First-principles data

Nb5Ge3C (space group P6_3/mcm) | r2SCAN | density: 8.37 g/cm³ | formation energy ΔEcp relative to the most competing phases: -10 meV per atom | cohesive energy: 6.32 eV per atom | D(EF): 0.39 per eV per atom